Simulation summary

O vacancy near the interface of SiO2 on Si(001) under 1.5% biaxial compression, site in the amorphous SiO2 film, 2.7 Å off interface 1, CN = 2 (Si) / HSE06 (remark: one site in one model; shallow levels aren't counted) / stable charge q for E_V ≤ E_F ≤ E_C of Si: 0.00 e